{"compound": "La-Sc-In compound La6ScIn", "space_group": "P4/mmm, tetragonal", "method": "DFT (r2SCAN)", "V_zz at the Sc nucleus [×10²¹ V/m²]": -0.39, "asymmetry parameter of the electric field gradient at Sc": 0.00, "modulus of the scandium nuclear quadrupole coupling e²Qq/h [MHz]": 2.09, "maximum scandium nuclear quadrupole resonance (NQR) frequency [MHz]": 0.447}
{"compound": "LaFe12O19", "space_group": "Cmcm", "method": "r2SCAN+U", "V_zz at the La nucleus [×10²¹ V/m²]": -9.90, "asymmetry parameter of the electric field gradient at La": 0.75, "modulus of the lanthanum nuclear quadrupole coupling e²Qq/h [MHz]": 49.3, "maximum lanthanum nuclear quadrupole resonance (NQR) frequency [MHz]": 9.93}
{"compound": "Sr-Au-Al compound Sr3Au2Al9", "space_group": "Immm, orthorhombic", "method": "DFT (r2SCAN)", "V_zz at the Au nucleus [×10²¹ V/m²]": 8.41, "asymmetry parameter of the electric field gradient at Au": 0.83, "modulus of the gold nuclear quadrupole coupling e²Qq/h [MHz]": 111, "maximum gold nuclear quadrupole resonance (NQR) frequency [MHz]": 61.7}
{"compound": "Sc2AuSe", "space_group": "R-3m", "method": "DFT (r2SCAN)", "V_zz at the Au nucleus [×10²¹ V/m²]": -39.8, "asymmetry parameter of the electric field gradient at Au": 0.00}